Bi1 Br6 Cs1 Na2 [R3] / PET-MAD-S 1.6 (machine-learned potential) / lowest zone-center optical phonon frequency (negative if imaginary): 28.16 1/cm